Q: What does r2SCAN+U give for Rb2NiPu3O12 (P-1, triclinic)?
A: The magnetic moment per atom is 0.33 Bohr magnetons per atom.

Q: What does r2SCAN+rVV10 give for Ba6P2N (P2_1/c, monoclinic)?
A: The calculated electronic band gap is 0.12 eV.

Task: estimate the DFT-r2SCAN result for Pd4AuSe8 (F-43m, cubic).
Answer: EFG tensor eigenvalue Vzz for Au 0.00 ×10²¹ V/m²

Q: What does r2SCAN+rVV10 give for NiSeS (P3m1, trigonal)?
A: The interband ε2 at 0.5 eV is 29, the interband ε2 at 0.75 eV is 34, the interband ε2 at 1 eV is 33, the interband ε2 at 1.25 eV is 30, the interband ε2 at 1.5 eV is 28 and the interband ε2 at 2 eV is 24.